Task: estimate the DFT (r2SCAN) result for Fe2GaB2 in Cmmm.
Answer: density 7.378 g/cm³, mean distance to the nearest neighbour 2.000 Å, lattice constant a 2.913 Å, lattice constant b 10.88 Å, lattice constant c 2.883 Å and mean distance from the Ga site to its 2 nearest neighbours 2.252 Å

Task: estimate the DFT (r2SCAN) result for Ge2 Si1 Ti3 Zn6 in #12.
Answer: density 6.791 g/cm³, mean distance to the nearest neighbour 2.671 Å, lattice constant a 9.656 Å, lattice constant b 5.367 Å, lattice constant c 6.702 Å and β of the conventional cell 92.81 °

Q: What does DFT (r2SCAN) give for C1 Ge1 Pt2 Ti2 in #160?
A: The density is 9.892 g/cm³, the mean distance to the nearest neighbour is 2.404 Å, the lattice constant a is 4.074 Å, the lattice constant c is 19.99 Å and the mean distance from the C site to its 4 nearest neighbours is 2.474 Å.

Task: estimate the hybrid DFT (HSE06) result for Ag4 Ba3 Sr1 Te6 in #8.
Answer: density 6.082 g/cm³, mean distance to the nearest neighbour 3.038 Å, lattice constant a 17.22 Å, lattice constant b 4.651 Å, lattice constant c 13.62 Å and β of the conventional cell 121.9 °

Task: estimate the DFT-PBEsol result for AlB2-type HfB2 in P6/mmm.
Answer: density 11.38 g/cm³, mean distance to the nearest neighbour 2.036 Å, lattice constant a 3.128 Å, lattice constant c 3.445 Å and mean distance from Hf to its 12 nearest neighbours 2.496 Å
As measured, it has a density of 11.2 g/cm³ (AlB2 type, X-ray density) and a = 3.141, c = 3.47 Å (ZrB2 type, hexagonal, X-ray diffraction).

Q: What does DFT (r2SCAN) give for HfMo3Zr2C2N4 in Amm2?
A: The density is 8.955 g/cm³, the mean distance to the nearest neighbour is 2.172 Å, the lattice constant a is 4.495 Å, the lattice constant b is 4.503 Å, the lattice constant c is 13.36 Å and the mean distance from Hf to its 6 nearest neighbours is 2.231 Å.

Task: estimate the DFT-PBEsol result for O6 S1 Sr1 W1 in #143.
Answer: density 5.169 g/cm³, mean distance to the nearest neighbour 1.750 Å, lattice constant a 5.322 Å, lattice constant c 5.233 Å and mean distance from the Sr site to its 9 nearest neighbours 2.733 Å

Q: What does DFT-PBEsol give for Cu1 Mo1 Pt1 Ta1 in #47?
A: The density is 15.08 g/cm³, the mean distance to the nearest neighbour is 2.713 Å, the lattice constant a is 3.754 Å, the lattice constant b is 3.919 Å, the lattice constant c is 4.009 Å and the mean distance from the Cu site to its 12 nearest neighbours is 2.754 Å.

Q: What does hybrid DFT (HSE06) give for Ba3 C4 Mg1 N8 in #166?
A: The density is 3.531 g/cm³, the mean distance to the nearest neighbour is 1.565 Å, the lattice constant a is 8.173 Å, the lattice constant c is 14.55 Å, the mean distance from Mg to its 6 nearest neighbours is 2.354 Å and the mean distance from Ba to its 6 nearest neighbours is 2.782 Å.

Task: estimate the DFT (r2SCAN) result for Ga7 P1 Sb6 in #119.
Answer: density 5.391 g/cm³, mean distance to the nearest neighbour 2.603 Å, lattice constant a 4.274 Å, lattice constant c 42.15 Å and mean distance from the Ga site to its 4 nearest neighbours 2.615 Å

Q: What does DFT (r2SCAN) give for Ga3 In5 N8 in #8?
A: The density is 6.682 g/cm³, the mean distance to the nearest neighbour is 2.025 Å, the lattice constant a is 22.31 Å, the lattice constant b is 3.389 Å, the lattice constant c is 5.911 Å and the β of the conventional cell is 95.23 °.

Task: estimate the hybrid DFT (HSE06) result for pyrite-type MgO2 (uniaxially strained by +3% along [001]).
Answer: density 3.257 g/cm³, mean distance to the nearest neighbour 1.667 Å, shortest distance from Mg to its first shell of neighbours 2.075 Å, longest distance from Mg to its first shell of neighbours 2.134 Å and mean transverse strain -0.651 %
Measurements on unstrained MgO2 (Pa-3) find a density of 3.3 g/cm³.